When the reaction Ge-S + NH3 → Ge-NH2 + H-S of one molecule with one Ge-S bond in amorphous GeS2 (at one 2.14 Å bond picked for a low transition state, with the attacked Ge bonded to 3 S, and the leaving S to 2 Ge at an angle of 100° to the bond, with the molecule beside it, before it reacts) is calculated with r2SCAN+rVV10 (remark: a learned potential made the glass), the Bader charge on the attacked Ge atom is 1.53 e, the net atomic charge of the leaving S from Bader analysis is -0.73 e, the AIM charge on the nitrogen atom from the reactant molecule is -1.30 e and the Bader charge on the transferred H atom is 0.48 e.